Simulation summary

Formula  System  Theory  Remark  Initial-state Zn 1s binding-energy shift (relative to its element's mean in the defect-free film) [eV]  Initial-state Zn 1s binding-energy shift (relative to the same atom without the defect) [eV]
amorphous InGaZnO4 of low density (5.53 g/cm³)  Zn atom (neighbours O at 1.95 and 2.02 Å; H at 1.75 Å; nearest metal In at 2.54 Å; 1.55 Å from the defect) at an O vacancy holding one H (charge -1; as H on metal; the missing O was bonded to 2 In, 1 Ga and 1 Zn; nearest metals Zn at 1.6 Å, In at 2.0 Å, In at 2.7 Å, Ga at 3.3 Å and Zn at 3.4 Å)  DFT (r2SCAN)  not checked against measurements; a learned potential made the glass; metals trap two of the electrons, and in HSE06 such forms are almost never as stable as charge +1; includes a lasting rearrangement of the glass; without the cell's charged background, about 0.2 eV higher per unit of positive charge; with the core hole its sign may differ  0.92  -0.12